Simulation summary

Formula; Space group; Method; Calculated E_g [eV]
SnC; P3m1; r²SCAN; 1.05